Calculated properties

[HSE03] Ti3HfO8 in Immm: theoretical maximum gap around the Fermi energy = 3.195 eV, theoretical energy gap between occupied and unoccupied states = 3.195 eV